First-principles data

crystal  system  functional  remark  result
one scandium atom incorporated substitutionally on the silicon sublattice of tetragonal MoSi2 at 2.3 Å below the Mo/Si-terminated (110) surface  -  r2SCAN+rVV10 on rescaled rev-vdW-DF2 geometries  the same calculation in rev-vdW-DF2 missed its lab check on pure metals  Sc_Si defect formation energy with chemical potentials from solid Sc and solid Si 1.17 eV; segregation energy E_seg with respect to the same type of site at a depth of 4.5 Å (negative if this site is favoured) -0.06 eV
reaction Ti(CH3)2Cp2* → Ti(CH3)Cp2* + CH3* on Si-terminated C54-TiSi2(111) precovered with 5.5 I per nm²  A = 1.82 nm²  RPBE//rev-vdW-DF2  any barrier to entering the layer is left out; no saddle, and the path may rise further  E_max(proposed path) − E(gas-phase reactant) 1.08 eV
bare Ge(100) in the p(2×2) buckled-dimer reconstruction  F atom (in F4W; bonded to W; F-W 1.93 Å; one of 2 alike) of the adsorbed product of the step WF5* → WF4* + F* (earlier: WF6 dissociates at its bond to F), areal coverage of 0.78 per square nanometer  HSE06 ΔSCF on r2SCAN+rVV10 geometries  its lab check passed, but had no case like this; the product may have lower forms; less sure, as electrons probably drifted into a level that the hole pulls down  F 1s core ionization energy (relative to the vacuum level of the surface with no adsorbate, calibrated using one experimental peak) 688.49 eV
amorphous ternary oxide containing indium and gallium in a mole ratio of 1 to 1  O atom (bonded to 2 In and 2 Ga; 3.94 Å from the defect) at interstitial H (charge +1; as a hydroxyl; nearest metals Ga at 2.5 Å, In at 2.6 Å, Ga at 2.6 Å, Ga at 2.7 Å and In at 2.8 Å)  DFT (r2SCAN)  not checked against measurements; a learned potential made the glass; includes a lasting rearrangement of the glass; without the cell's charged background, about 0.2 eV higher per unit of positive charge; with the core hole its sign may differ  initial-state ΔBE(O 1s) vs. the O mean in the defect-free film 0.13 eV; change in the atom's initial-state O 1s binding energy on introducing the defect 0.10 eV
amorphous ternary oxide containing indium and gallium in a mole ratio of 2 to 1  O atom (bonded to 3 In and 1 Ga; 2.47 Å from the defect) at an O vacancy with one H 2.6 Å away (charge -1; as H on metal; the missing O was bonded to 2 In and 1 Ga; the metals nearest to the vacant site are In at 1.4 Å, In at 1.9 Å, Ga at 2.2 Å, In at 3.4 Å and In at 3.4 Å)  DFT (r2SCAN)  not checked against measurements; a learned potential made the glass; metals trap two of the electrons, and in HSE06 such forms are almost never as stable as charge +1; without the cell's charged background, about 0.2 eV higher per unit of positive charge; with the core hole its sign may differ  initial-state ΔBE(O 1s) vs. the O mean in the defect-free film 0.29 eV; change in the atom's initial-state O 1s binding energy on introducing the defect 0.19 eV
gaseous Zr(O)H2  name: dihydridooxozirconium  ωB97M-V//ωB97X-D3(BJ)  -  adiabatic electron affinity (EA_a) 1.31 eV
dissociation of adsorbed CH3CH2I into adsorbed CH2CH2I and H on O-precovered Mo(110) (10.7 O atoms per nm²)  A = 1.12 nm²  RPBE//rev-vdW-DF2  the layer has a lower arrangement that the search missed; the barrier may be too high, as the path starts above the reactants' lowest state; the layer rearranges into a higher form than its reference, and a lower one may exist; further bonds break past the saddle  Ea from the adsorbed reactant 1.58 eV
•As(Ga2As) dangling bond near the Al2O3/GaAs(001) interface with As termination  1.2 Å into the GaAs from interface 1, the upper As-terminated (001) face of GaAs against Al2O3, total charge 0, reaction: among the atoms of As• + HCl, a step that breaks Cl-H and forms As-H  DFT (r2SCAN)  one path at one site in one model; a more direct path may be much lower; not checked against measurements  forward activation energy 0.05 eV; reverse energy barrier 1.82 eV
HfO2 (monoclinic, (001) orientation) on SiO2 (amorphous)  Si atom (bonded to 5 O at 1.66 to 1.80 Å; 2.6 Å from the defect's centre; 0.5 Å into the amorphous SiO2 from the interface) at an O vacancy (charge +2; 2.0 Å into the amorphous SiO2 from the interface) in a stack  HSE06 ΔSCF  atoms' shifts narrowly missed their lab check; one small model of the interface; atoms move off their sites; the frozen core made Si's shifts 12% too large in test molecules  Si 2p BE shift vs. the same atom without the defect 0.63 eV
the reaction CH3CH(CH3)OH* → CH3CH(CH3)O* + H* on Ir(111) precovered with 1.9 (MeCp) per nm²  1.61 nm² cell  r2SCAN+rVV10//rev-vdW-DF2  the same calculation in rev-vdW-DF2 missed its lab check on clean surfaces' barriers  Ea from the adsorbed reactant 0.55 eV
Mn_Co at the Si-terminated CoSi2(111)/Si-terminated 3C-SiC(111) coincidence interface  A = 1.10 nm² per solute, coincidence lattice of 9:13 surface meshes, azimuthal rotation 13.9°, SiC strained by 1.5% and 1.5%  DFT (PBEsol)  not checked against measurements; an idealized interface, with no sites tried inside the SiC  min E_seg vs. substitutional solute in bulk CoSi2 (E_seg < 0: segregation favored) -0.32 eV
amorphous mixed oxide of indium, gallium and zinc in the atomic proportions 3:2:1  Ga atom (bonded to 4 O; 3.11 Å from the defect) at an O vacancy (charge +2; the missing O was bonded to 1 In, 1 Ga and 1 Zn; nearest metals Ga at 2.1 Å, Zn at 2.1 Å, In at 2.2 Å, Ga at 3.1 Å and Ga at 3.3 Å)  LAK on r2SCAN geometries  such values missed their lab check; a learned potential made the glass  NQCC C_Q for Ga-71 17.0 MHz